DFT results

DD-RSH-CAM predicts that lanthanum replacing zinc in ordered ZnSe0.25S0.75 (#215) (chemically ordered alloy) (remark: a charge may not be stable; the carriers may be the host's own; a further charge may be stable; this method missed its lab check) has a highest stable charge of 1 e.

DD-RSH-CAM predicts that bromine replacing sulfur in sphalerite (ZnS) (remark: this method missed its lab check) has a highest stable charge of 1 e and a lowest stable charge of 0.00 e.

r2SCAN with HSE06 band edges predicts that phosphorus replacing gallium in ordered Ga0.875Al0.125As (#216) (ordered alloy, Wyckoff position 4a, coordinated by 4 As at an average distance of 2.46 Å) has a highest stable charge of 2 e and a lowest stable charge of 0.00 e.

HSE06 gives antimony replacing germanium in ordered GeSe0.75S0.25 (#2) (ordered alloy, 2i site coordinated by 1 S and 2 Se, mean distance 2.53 Å) (remark: this method missed its lab check) a highest stable charge of 1 e and a lowest stable charge of -1 e.